DFT results

Q: What does LDA give for C18H12P4 in No. 2 (at 3 GPa)?
A: The directionally averaged hole effective mass (harmonic mean) is 0.540 m0.

Task: estimate the LDA result for SbBi3 in No. 229.
Answer: electronic DOS in a window of about ±0.2 eV centered on the Fermi energy 0.538 states/eV per atom

Q: What does PBEsol give for Sr4Ca2SnGeTe8 in C2/m (remark: doubtful)?
A: The average electron effective mass is 0.39 m0.

Task: estimate the r2SCAN result for TaTiCo3Cu in R3m (+0.8% uniaxial strain along [0001]).
Answer: volume per atom 12.4 A^3/atom

Q: What does SG4 give for Cu2MgGeSe4 in No. 82?
A: The heat of formation is -0.43 eV per atom.

Q: What does MACE-MPA-0 (machine-learned potential) give for Fe7SnAl4 in No. 164?
A: The lowest zone-center optical phonon frequency (negative if imaginary) is 83.27 1/cm.

Q: What does AM05 give for HgMg2Te3 in No. 44?
A: The directionally averaged hole effective mass (harmonic mean) is 0.289 m0, the modulus of rigidity (Hill average) is 12.67 GPa, the Young's modulus (Voigt–Reuss–Hill average) is 34.13 GPa, the ν (Hill average) is 0.346 and the polycrystalline longitudinal elastic wave velocity vl is 3.284 km s⁻¹.

Q: What does r2SCAN give for BaMg2Si2O7 in No. 15 (-1% uniaxial strain along [100])?
A: The static k value is 9.2.